Calculated properties

| Compound | Space group | Case | Theory | Calculated direct gap E_g,dir [eV] |
|---|---|---|---|---|
| Pb3Sn2SeTe4(100) surface | Imm2 | 8.9 Å thick film | hybrid DFT (HSE06) | 0.980 |
| CaLaAgTe3 (calcium lanthanum silver telluride) | P21/m | - | hybrid DFT (HSE06) | 1.356 |